{"formula": "Zn4Cd8Se5S3Te4", "sg": "P1", "case": "Au_Cd (site 5 of 8), 12.5% Au substitution", "xc": "r2SCAN meta-GGA", "calculated widest gap in the density of states around EF [eV]": 0.797, "calculated E_LUMO − E_HOMO [eV]": 0.000}
{"formula": "CuAu-type In0.5Ga0.5P", "xc": "DFT (PBE)", "calculated widest gap in the density of states around EF [eV]": 1.019, "calculated E_LUMO − E_HOMO [eV]": 1.019, "experimental value": "In0.5Ga0.5P (phase not stated): band gap = 1.8 eV"}
{"formula": "AlBP2", "sg": "P-4m2", "case": "P_B⁰, supercell of 32 atoms", "xc": "PBE+D3(BJ)", "calculated widest gap in the density of states around EF [eV]": 0.273, "calculated E_LUMO − E_HOMO [eV]": 0.000}
{"formula": "ordered HfPtS3.5Se0.5", "sg": "P1", "xc": "HSE06@PBE", "calculated widest gap in the density of states around EF [eV]": 1.188, "calculated E_LUMO − E_HOMO [eV]": 1.188}
{"formula": "BaSi6N8O", "sg": "Cm", "xc": "HSE06 hybrid DFT", "calculated widest gap in the density of states around EF [eV]": 5.646, "calculated E_LUMO − E_HOMO [eV]": 5.646}
{"formula": "ordered NaAgSe0.25S0.25Te0.5", "sg": "I4mm", "xc": "LAK", "calculated widest gap in the density of states around EF [eV]": 0.900, "calculated E_LUMO − E_HOMO [eV]": 0.900}
{"formula": "MgHgSe2", "sg": "P3m1", "case": "Sb substituting for Se (next to 1 Hg and 3 Mg), 5.56% Sb", "xc": "PBE0", "remark": "doubtful", "calculated widest gap in the density of states around EF [eV]": 1.239}
{"formula": "MoW2S6", "sg": "P1", "xc": "r²SCAN+rVV10", "remark": "doubtful: the k-points may have missed a band edge, or a crossing of bands", "calculated widest gap in the density of states around EF [eV]": 1.029, "calculated E_LUMO − E_HOMO [eV]": 1.029}